According to r²SCANh, Zn2SrP2 (P-3m1) has an E_form of -0.86 eV/atom.
According to PBE, LiBaAcTe3 (Cmcm) has an E_form of -1.54 eV/atom.
According to PBE, Al3ZnAu3 (R3c) has an E_form of -0.29 eV/atom.
At the r²SCAN+D4 level, Bi2O2Te (I4/mmm) shows an E_form of -1.00 eV/atom.
At the r2SCAN level, Ir2Co21B6 (Fm-3m) shows an E_form of -0.09 eV/atom.
According to r2SCAN, CsAu2F7 (C2/c) has an E_form of -1.60 eV/atom.
According to r²SCAN+U, MnCa3O4 (P2/c) has an E_form of -2.94 eV/atom.
At the r2SCAN level, LiCoFeO4 (Cm) shows an E_form of -1.58 eV/atom.
According to r2SCAN, Pb2Pd3S2 (C2/m) has an E_form of -0.48 eV/atom.
According to r²SCAN+U, K3V7O16 (Cm) has an E_form of -2.41 eV/atom.
At the r2SCAN level, BeMn2N2 (I4/mmm) shows an E_form of -0.56 eV/atom.
At the r²SCAN+rVV10 level, LuLaOSe2 (P2_1/m) shows an E_form of -2.86 eV/atom.